Simulation summary

Crystal; Space group; Case; Method; Result
AlSnNbO6; P321, no. 150; no spin; r2SCAN+U+rVV10; ΔH_f -2.76 eV atom⁻¹
HfVFeC; P4mm; -; r2SCAN; V/N 13.1 Å^3/atom
Ti3VO5; Cm; double counting: following, bands: r2scan, kelvin: 600; r2SCAN+DMFT at 600 K, paramagnetic; "E_g (DMFT, paramagnetic) 0.0 eV; local magnetic moment at long times in dynamical mean-field theory 2.15 Bohr magnetons; instantaneous on-site magnetic moment m_inst (DMFT) 2.48 Bohr magnetons"
CaBe5P4; P2/m; (11-2) surface; r2SCAN; surface energy γ 0.51 J m-2
LiMgCo3Sn3; P-3m1; -; r2SCAN; lowest energy among non-FM spin configurations, referenced to FM -9 meV per magnetic atom
LuZrMnB6; P6mm, no. 183; -; r2SCAN; "max. atomic moment 2.98 Bohr magnetons; magnetic polarization J 0.37 T; magnitude of the spin polarization at the Fermi level 25 %; lowest energy among non-FM spin configurations, referenced to FM 4 meV per magnetic atom"
AlRuO4; I4_1md, no. 109; -; r2SCAN; "spin-spiral energy gain over the lowest collinear state 0.0 meV per magnetic atom; spin-spiral twist rate q 0 ° per nm; angular deviation δθ from collinearity for the nearest twisted spin pair in the magnetic spiral 0.00 degrees; relative reduction in the energy cost of a spin twist due to competing magnetic couplings 65 %"
CoF3 (cobalt trifluoride); C2/c, no. 15; -; HSE06; calculated E_gap 4.09 eV
Cu29MgO24(AsO4)4; P-1, no. 2; -; r2SCAN; bulk modulus B 148 GPa
Ba5Ru2O10; P63/mmc; -; r2SCAN; "max. atomic moment 1.43 Bohr magnetons; magnetic polarization J 0.00 T; lowest energy among non-FM spin configurations, referenced to FM -43 meV per magnetic atom"
Li4RhBeH4; P4mm, no. 99; -; r2SCAN; "shear modulus G 58 GPa; Young's modulus 132 GPa"
AuSbO4; C2/c, no. 15; -; r2SCAN; magnetization M 0.00 μB/atom